Q: What does r2SCAN meta-GGA give for Cd on Si's site in TiSi in Pnma?
A: The partial charge on cadmium from Bader analysis is -0.94 e, the μ(Cd) is 0 μ_B, the relaxation volume ΔV$_{rel}$ is 10.1 Å3, the d$_{min}$(Cd-Si) is 2.50 Å and the d$_{min}$(Cd-Ti) is 2.64 Å.